Simulation summary

Ni2Si (space group Pnma), antisite disorder, long-range order parameter 0.91, where 1 is ordered and 0 random
functional: r2SCAN on PBEsol geometries
rough proportion of the projected density of states (PDOS) at the Fermi energy due to silicon: 7 %
rough proportion of the projected density of states (PDOS) at the Fermi energy due to nickel: 93 %